Crystal; Symmetry; Method; Result
Ti3Nb3Au2; R32; DFT-r2SCAN; density of states at the Fermi level with spin-orbit coupling 0.54 per eV per atom
Sc2IrPd; P4/mmm; DFT-r2SCAN; density of states at the Fermi level with spin-orbit coupling 0.46 per eV per atom
LaAu3Ga7; R-3c; DFT-r2SCAN; density of states at the Fermi level with spin-orbit coupling 0.20 per eV per atom
AgZn2Te3; Cc; r2SCAN+rVV10; density of states at the Fermi level with spin-orbit coupling 0.44 per eV per atom
Cu3V4Te8; R3m; DFT-r2SCAN; density of states at the Fermi level with spin-orbit coupling 0.57 per eV per atom
Hf2VB2; P4/mbm; DFT-r2SCAN; "density of states at the Fermi level with spin-orbit coupling 0.33 per eV per atom; cohesive energy including spin-orbit coupling 6.49 eV atom⁻¹"
HfCoNiGa; F-43m; DFT-r2SCAN; density of states at the Fermi level with spin-orbit coupling 0.21 per eV per atom
Ce3Au6Sn5; Pmmn; DFT-r2SCAN; density of states at the Fermi level with spin-orbit coupling 0.41 per eV per atom
K2TlCu2Cl6; P-1; r2SCAN+rVV10; density of states at the Fermi level with spin-orbit coupling 0.43 per eV per atom
Pt15Zn4Sb; P4/mmm; DFT-r2SCAN; density of states at the Fermi level with spin-orbit coupling 0.83 per eV per atom
CaCoIrB2; I-4m2; DFT-r2SCAN; "density of states at the Fermi level with spin-orbit coupling 0.15 per eV per atom; cohesive energy including spin-orbit coupling 5.59 eV atom⁻¹"
Rb2BiTeO6; R-3m; DFT-r2SCAN; density of states at the Fermi level with spin-orbit coupling 0.16 per eV per atom